First-principles data

| compound | symmetry | case | theory | remark | result |
|---|---|---|---|---|---|
| dissociative electron attachment to gas-phase MoF(NH2) yielding Mo(NH2)⁻ + F | - | - | ωB97M-V//ωB97X-D3(BJ) | not checked against measurements | minimum energy thermochemically required for the reaction at 0 K 4.97 eV |
| isolated neutral Te–Os atom pair | - | lowest electronic state found, positive when Os carries the partial positive charge | scalar-relativistic r²SCAN | - | dipole at 0.9 Å internuclear separation -3.36 D; dipole at 1 Å internuclear separation -2.51 D; dipole at 1.1 Å internuclear separation -1.67 D; dipole at 1.2 Å internuclear separation -1.15 D; dipole at 1.3 Å internuclear separation -1.74 D; dipole at 1.4 Å internuclear separation -1.00 D |
| amorphous In-Ga-Zn-O (In:Ga:Zn = 1:1:2) | - | Zn atom (neighbours O at 1.87, 1.91 and 1.96 Å; nearest metal Ga at 3.02 Å; 2.51 Å from the defect) at an O vacancy holding one H (charge 0; as H on metal; the missing O was bonded to 2 Ga and 1 Zn; nearest metals Ga at 1.9 Å, Zn at 2.5 Å, Ga at 2.7 Å, Zn at 3.1 Å and Zn at 3.2 Å) | r²SCAN | a learned potential made the glass; this form is never the stable one in HSE06 | s-orbital spin population in the atom's PAW sphere 0.005 electrons; p contribution to the atom's net spin in its projector augmented-wave (PAW) sphere 0.009 electrons; d-orbital spin population in the atom's PAW sphere 0.008 electrons |
| beta-Si3N4 | P63/m | C on N's site, on the N site with 3 Si neighbours at a mean 1.73 Å, net spin 1 μB at charge 0 and 0 μB at charge -1, in a metastable form at charge -1 | r²SCAN | this method missed its lab check | acceptor level (0/−) above E_v 1.93 eV; acceptor level (0/−) below E_c 3.06 eV |
| clean (0001) surface of ruthenium | - | reaction [C4H4S]* + Ru(tmm)(CO)3 → [C4H4S]Ru(tmm)(CO)2* + CO (Ru(tmm)(CO)3 = tricarbonyl(trimethylenemethane)ruthenium) at a full inhibitor layer of thiophene (bound by thiophene → C4H4S*; 2.5 per nm²), at a gas pressure of 10 Pa, in a 1.57 nm² simulation cell | transition-state theory on optB88-vdW//r²SCAN+rVV10 | not checked against measurements; an unconfirmed saddle; the product can fall back, so it assumes a further step that takes 1 s; the separated products may be too high; with estimated vibrations | log10 of the site-normalised net rate (s⁻¹) at 150 °C, parallel reactions not considered -0.2; log10 of the site-normalised net rate (s⁻¹) at 250 °C, parallel reactions not considered -0.5; log10 of the site-normalised net rate (s⁻¹) at 350 °C, parallel reactions not considered -1.7 |
| reaction InCl(PH3)(g) + e⁻ → In(PH3)⁺(g) + Cl⁻(g) + e⁻ | - | - | ωB97M-V//ωB97X-D3(BJ) | not checked against measurements | minimum energy thermochemically required for the reaction at 0 K 6.12 eV |
| Pt2CdZn | P4/mmm | - | PBEsol + Boltzmann transport | the same calculation in r2SCAN missed its lab check | electron mean free path in the a direction at 295 K, as the ρλ product over the electron-phonon resistivity 34.5 nm; electron mean free path λ along c at 295 K, from the ρλ product and the phonon-limited resistivity 37.1 nm; a-axis electron mean free path at 295 K (current-weighted average) 36.9 nm; λ_e along c (current-weighted, T = 295 K) 38.9 nm |
| [Cu(NCS)(H2O)5]+ in aqueous media | - | octahedral, doublet, ligand bound by 1 N; ligand, in any protonation state: thiocyanate | ωB97M-V/SMD//B3LYP-D4 with no outer waters | - | IAO partial charge of Cu 1.46 e; q_IAO(NCS ligand) -0.82 e; average IAO charge per water ligand 0.07 e; charge of the most positive hydrogen atom in the intrinsic atomic orbital basis 0.441 e; spin population ρ_s(Cu) 0.80 |
| perovskite cell of 8 SrZrO3 units with 2 of its strontium atoms replaced by barium | - | one stress-free SQS supercell, P21/m symmetry, a_pc ≤ b_pc ≤ c_pc | PBEsol on r²SCAN+rVV10 geometries | not checked against measurements | average Born effective charge of Zr along the a axis 5.98 e; mean Born charge of zirconium in the b direction 5.95 e; mean cc component of the Born effective charge tensor of Zr 6.01 e; average Born effective charge of O along the a axis -2.83 e; mean Born charge of oxygen in the b direction -2.83 e; mean cc component of the Born effective charge tensor of O -2.87 e |
| gas-phase dissociative ionization e⁻ + GaMe2(OSiH3) → GaMe2⁺ + SiH3O + 2 e⁻ | - | - | r²SCAN-D4//ωB97X-D3(BJ) | not checked against measurements | minimum energy thermochemically required for the reaction at 0 K 10.72 eV |
| amorphous In-Ga-Zn-O (In:Ga:Zn = 1:3:2) | - | Ga atom (neighbours O at 1.78, 1.81 and 1.83 Å; nearest metal In at 2.95 Å; 3.72 Å from the defect) at an O vacancy holding one H (charge 0; as H on metal; the missing O was bonded to 1 In, 1 Ga and 1 Zn; nearest metals Zn at 1.9 Å, In at 2.2 Å, Ga at 2.9 Å, Zn at 3.3 Å and Zn at 3.7 Å) | HSE06 on r²SCAN geometries | not checked against measurements; a learned potential made the glass; this method's Ga and In couplings were 30 to 70% too small in two measured radicals; the isotropic part lacks core polarization; this form is never the stable one in HSE06 | A_iso(⁶⁹Ga) 526 MHz; ⁶⁹Ga principal HFCC (smallest in magnitude) 476 MHz; ⁶⁹Ga hyperfine principal value (intermediate in magnitude) 478 MHz; largest-magnitude principal component of the gallium-69 hyperfine interaction 625 MHz |
| isolated neutral Mg–Os atom pair | - | lowest electronic state found, positive when Os carries the partial positive charge | scalar-relativistic r²SCAN | - | dipole at 0.25 Å internuclear separation 2.25 D; dipole at 0.3 Å internuclear separation 1.70 D; dipole at 0.35 Å internuclear separation 1.50 D; dipole at 0.4 Å internuclear separation 0.47 D; dipole at 0.45 Å internuclear separation -1.03 D; dipole at 0.5 Å internuclear separation 1.22 D |